Computed values

Calculations on the surface reaction NO(ads) → N(ads) + O(ads) on Si-terminated C49-phase TiSi2(021) (a < c < b setting) with harmonic transition-state theory on rev-vdW-DF2 (remark: this method missed its lab check on barriers; the surface itself rearranges) yield a log10 of the forward rate constant in s⁻¹ (200 °C) of 12.7, a log10 of the forward rate constant in s⁻¹ (300 °C) of 12.8, a log10 of the forward rate constant in s⁻¹ (400 °C) of 12.9 and a log10 of the backward rate constant in s⁻¹ (300 °C, per site at unit coverages) of -16.5. Calculations on the reaction AlH(CH3)Cl* → AlHCl* + CH3* on Al-terminated Al3Ti(110) with harmonic transition-state theory on rev-vdW-DF2 (remark: this method missed its lab check on barriers; the saddle is mainly another motion than the bond's breaking) yield a log10 of the forward rate constant in s⁻¹ (200 °C) of 6.9, a log10 of the forward rate constant in s⁻¹ (300 °C) of 7.9, a log10 of the forward rate constant in s⁻¹ (400 °C) of 8.7, a log10 of the backward rate constant in s⁻¹ (300 °C, per site at unit coverages) of 11.1 and a log10 of the reaction probability per collision from the gas (300 °C) of 0.0. Calculations on the decomposition of adsorbed Al(CH3CH(CH3)O)Cl to adsorbed AlCl and CH3CH(CH3)O on the aluminum-terminated (110) surface of γ-TiAl with harmonic transition-state theory on optB88-vdW//rev-vdW-DF2 (remark: the same calculation in rev-vdW-DF2 missed its lab check on barriers) yield a log10 of the forward rate constant in s⁻¹ (200 °C) of 5.9, a log10 of the forward rate constant in s⁻¹ (300 °C) of 7.0, a log10 of the forward rate constant in s⁻¹ (400 °C) of 7.8 and a log10 of the backward rate constant in s⁻¹ (300 °C, per site at unit coverages) of 9.9. With harmonic transition-state theory on rev-vdW-DF2, we obtain for the reaction AlH(CH3)* → AlH* + CH3* on Al/Sc-terminated Al3Sc(111) (remark: this method missed its lab check on barriers) a log10 of the forward rate constant in s⁻¹ (200 °C) of -1.2, a log10 of the forward rate constant in s⁻¹ (300 °C) of 1.1, a log10 of the forward rate constant in s⁻¹ (400 °C) of 2.7 and a log10 of the backward rate constant in s⁻¹ (300 °C, per site at unit coverages) of 5.8. Calculations on the reaction Ru(OH)* + H* → Ru* + H2O* on Ru/Si-terminated CsCl-type RuSi(110) with harmonic transition-state theory on rev-vdW-DF2 (remark: this method missed its lab check on barriers; the saddle is only one stage's, and another may be higher; DFT didn't follow the whole path) yield a log10 of the forward rate constant in s⁻¹ (200 °C, per site at unit coverages) of 2.0, a log10 of the forward rate constant in s⁻¹ (300 °C, per site at unit coverages) of 3.8, a log10 of the forward rate constant in s⁻¹ (400 °C, per site at unit coverages) of 5.1 and a log10 of the backward rate constant in s⁻¹ (300 °C, per site at unit coverages) of 9.4. With harmonic transition-state theory on RPBE//rev-vdW-DF2, we obtain for the reaction Ni(cyclo[CCHCHCHCH])(NO)* → Ni(NO)* + cyclo[CCHCHCHCH]* on Ni/Si-terminated NiSi(111) a log10 of the forward rate constant in s⁻¹ (200 °C) of 6.5, a log10 of the forward rate constant in s⁻¹ (300 °C) of 7.9, a log10 of the forward rate constant in s⁻¹ (400 °C) of 8.9 and a log10 of the backward rate constant in s⁻¹ (300 °C, per site at unit coverages) of 1.9. With harmonic transition-state theory on RPBE//rev-vdW-DF2, we obtain for CH4(ads) → CH3(ads) + H(ads) on Rh(111) at a CHC precoverage of 4.0 nm⁻² (1.01 nm² surface supercell) (remark: the surface itself rearranges; the layer rearranges into a lower form than its reference) a log10 of the forward rate constant in s⁻¹ (200 °C) of -1.0, a log10 of the forward rate constant in s⁻¹ (300 °C) of 0.9, a log10 of the forward rate constant in s⁻¹ (400 °C) of 2.3, a log10 of the backward rate constant in s⁻¹ (300 °C, per site at unit coverages) of 7.9 and a log10 of the reaction probability per collision from the gas (300 °C, if the layer doesn't block it) of -12.5. With harmonic transition-state theory on r2SCAN+rVV10//rev-vdW-DF2, we obtain for HCOOH* → CHOH* + O* on Mo(321) (remark: the same calculation in rev-vdW-DF2 missed its lab check on barriers) a log10 of the forward rate constant in s⁻¹ (200 °C) of 8.4, a log10 of the forward rate constant in s⁻¹ (300 °C) of 9.1, a log10 of the forward rate constant in s⁻¹ (400 °C) of 9.7, a log10 of the backward rate constant in s⁻¹ (300 °C, per site at unit coverages) of -1.0 and a log10 of the reaction probability per collision from the gas (300 °C) of 0.0. Calculations on the decomposition of chemisorbed or physisorbed CH3CH to surface-bound CH3C and H on Al/Co-terminated CoAl(110) with harmonic transition-state theory on r2SCAN+rVV10//rev-vdW-DF2 (remark: the same calculation in rev-vdW-DF2 missed its lab check on barriers; the slab's lower magnetic state isn't used) yield a log10 of the forward rate constant in s⁻¹ (200 °C) of 13.0, a log10 of the forward rate constant in s⁻¹ (300 °C) of 13.0, a log10 of the forward rate constant in s⁻¹ (400 °C) of 12.9 and a log10 of the backward rate constant in s⁻¹ (300 °C, per site at unit coverages) of 5.3. Calculations on scission of surface-bound CF3C(O)2CHC(CF3)O into surface-bound CHC(CF3)O and CF3C(O)O on Ru(0001) with harmonic transition-state theory on rev-vdW-DF2 (remark: this method missed its lab check on barriers) yield a log10 of the forward rate constant in s⁻¹ (200 °C) of 7.9, a log10 of the forward rate constant in s⁻¹ (300 °C) of 8.9, a log10 of the forward rate constant in s⁻¹ (400 °C) of 9.6 and a log10 of the backward rate constant in s⁻¹ (300 °C, per site at unit coverages) of 0.7. With harmonic transition-state theory on r2SCAN+rVV10//rev-vdW-DF2, we obtain for CH3O* ⟶ CH3* + O* at the Ni-terminated (100) facet of δ-phase Ni2Si (lattice constants b < a < c) (remark: the same calculation in rev-vdW-DF2 missed its lab check on barriers) a log10 of the forward rate constant in s⁻¹ (200 °C) of -1.2, a log10 of the forward rate constant in s⁻¹ (300 °C) of 1.3, a log10 of the forward rate constant in s⁻¹ (400 °C) of 3.0 and a log10 of the backward rate constant in s⁻¹ (300 °C, per site at unit coverages) of -3.1. Calculations on the reaction Ni(EtCp)* → Ni(cyclo[C(CHCH3)CHCHCHCH])* + H* on Si-terminated NiSi2(111) with harmonic transition-state theory on optB88-vdW//rev-vdW-DF2 (remark: the same calculation in rev-vdW-DF2 missed its lab check on barriers) yield a log10 of the forward rate constant in s⁻¹ (200 °C) of 5.1, a log10 of the forward rate constant in s⁻¹ (300 °C) of 6.6 and a log10 of the forward rate constant in s⁻¹ (400 °C) of 7.7.